[r²SCAN] underdense amorphous InGaZnO4 of density 4.75 g/cm³, Ga atom (bonded to 4 O; 3.70 Å from the defect) at an O vacancy holding two H (charge +2; as one H on metal and a hydroxyl; the missing O was bonded to 1 In, 1 Ga and 1 Zn; nearest metals Ga at 1.8 Å, In at 2.1 Å, Zn at 2.6 Å, Ga at 3.1 Å and Zn at 3.8 Å) (remark: not checked against measurements; a learned potential made the glass; without the cell's charged background, about 0.2 eV higher per unit of positive charge; with the core hole its sign may differ): initial-state ΔBE(Ga 1s) vs. the Ga mean in the defect-free film = 0.57 eV, initial-state Ga 1s core-level shift (CLS) from the same atom's binding energy in the pristine structure = 0.28 eV
[r²SCAN] amorphous Ga2O3, Ga atom (bonded to 4 O; 2.88 Å from the defect) at interstitial H (charge -1; as H on metal; nearest metals Ga at 1.6 Å, Ga at 2.4 Å, Ga at 2.6 Å, Ga at 2.9 Å and Ga at 2.9 Å) (remark: not checked against measurements; a learned potential made the glass; the structure isn't a minimum in HSE06; usually not the lowest form at this charge; without the cell's charged background, about 0.2 eV higher per unit of positive charge; with the core hole its sign may differ): initial-state ΔBE(Ga 1s) vs. the Ga mean in the defect-free film = -0.06 eV, initial-state Ga 1s core-level shift (CLS) from the same atom's binding energy in the pristine structure = -0.01 eV
[r²SCAN] amorphous oxide with a metal composition of In:Ga:Zn = 1:2:1, Ga atom (bonded to 4 O; 3.76 Å from the defect) at an O vacancy (charge +2; the missing O was bonded to 2 Ga and 1 Zn; nearest metals Zn at 2.1 Å, Ga at 2.7 Å, Ga at 2.9 Å, Ga at 3.3 Å and Ga at 3.3 Å) (remark: not checked against measurements; a learned potential made the glass; includes a lasting rearrangement of the glass; without the cell's charged background, about 0.2 eV higher per unit of positive charge; with the core hole its sign may differ): initial-state ΔBE(Ga 1s) vs. the Ga mean in the defect-free film = 0.09 eV, initial-state Ga 1s core-level shift (CLS) from the same atom's binding energy in the pristine structure = 0.14 eV
[r²SCAN] amorphous oxide with a metal composition of In:Ga:Zn = 1:3:2, Ga atom (bonded to 4 O; 3.17 Å from the defect) at an O vacancy holding one H (charge -1; as H on metal; the missing O was bonded to 2 In and 1 Ga; nearest metals Ga at 1.8 Å, In at 1.8 Å, In at 2.0 Å, Ga at 3.2 Å and Ga at 3.2 Å) (remark: not checked against measurements; a learned potential made the glass; it may ionize in a larger cell; metals trap two of the electrons, and in HSE06 such forms are almost never as stable as charge +1; without the cell's charged background, about 0.2 eV higher per unit of positive charge; with the core hole its sign may differ): initial-state ΔBE(Ga 1s) vs. the Ga mean in the defect-free film = 0.04 eV, initial-state Ga 1s core-level shift (CLS) from the same atom's binding energy in the pristine structure = 0.05 eV